Simulation summary

According to rev-vdW-DF2, the band of the Si-O stretch of OH bonded to Si (mixed with the motion of the slab's own bonds; bend of OH bonded to Si; the higher in wavenumber of 2 such; 4 modes per cell) at the reacting site after the step O-H* + MoCl5 → O-MoCl4* + HCl on α-cristobalite SiO2(101) with 4.9 single silanols per nm² (1.6 nm² cell) (remark: the product may have lower forms) has a mean length of the bonds involved in the stretch of 1.632 angstrom. At the rev-vdW-DF2 level, the band of the Si-N stretch of NH2 bonded to Si (one mode per cell) at the reacting site before the step N-MoCl4* + NH3 → N-MoCl3(NH2)* + HCl (earlier: MoCl5 binds at N-H and loses Cl as HCl; one surface proton had also moved) on β-Si3N4(0001) with 6.0 NH2 and 6.0 NH per nm² (1.5 nm² cell) shows a mean length of the bonds involved in the stretch of 1.709 angstrom. At the GGA-PBEsol level, the band of the symmetric As-H stretch of AsH2 bonded to Ge (mixed with the Si-H stretch of SiH bonded to three Si; one mode per cell) at the reacting site after the step AsH3(g) → AsH2* + H* (at two bonded surface atoms (bare Ge and bare Ge)) on Si(110) surface with all other sites capped by H (supercell cross-section 1.3 nm²) (remark: the product may have lower forms) shows a mean length of the bonds involved in the stretch of 1.534 angstrom.